Calculated properties

GaInO4Zn (space group P2/m), zinc–silicon defect pair (Zn_Ga–Si_Ga), Ga and Zn ordered in rows, charge +1, spin 1/2, about C1 symmetry, nucleus: Zn with 4 O at 1.94 to 1.99 Å, 2.5 Å from the atom with the most spin; PBEsol on HSE06 geometries; quadrupole coupling eQVzz/h of ⁶⁷Zn: -7.21 MHz; net spin on the atom (in its Voronoi cell): 0.035 electrons
OZn, nitrogen–nitrogen defect pair (N_O–N_O), charge +1, spin 1/2, about C1 symmetry, nucleus: Zn with 3 O at 1.92 to 1.93 Å and 1 N at 2.16 Å, 2.16 Å from the atom with the most spin; r²SCAN on HSE06 geometries (remark: this charge is never the stable one); quadrupole coupling eQVzz/h of ⁶⁷Zn: 43.2 MHz; net spin on the atom (in its Voronoi cell): 0.018 electrons